DFT results

With r2SCAN, we obtain for tetragonal Na5Tm4Si4O16F [I-4] (300 K) a 50% thermal conductivity accumulation frequency of 53 cm⁻¹ and a 90% thermal conductivity accumulation frequency of 194 cm⁻¹.